Calculated properties

Q: What does PBEsol give for orthorhombic HgCd4Se5 [Imm2]?
A: The atomic volume is 28.3 Å3/atom.

Task: estimate the GFN1-xTB (tight binding) result for Ga2AlAs3 [P3m1] (+1.6% biaxial strain in the (0001) plane).
Answer: atomic volume 23.7 Å3/atom

Q: What does MACE-MPA-0 (machine-learned potential) give for hexagonal CSi5 [P-6m2]?
A: The atomic volume is 17.0 Å3/atom.

Task: estimate the PBEsol result for hexagonal Mo3W4N7 [P-6m2] (P-6m2-ordered, unlike-pair fraction 7%).
Answer: atomic volume 10.0 Å3/atom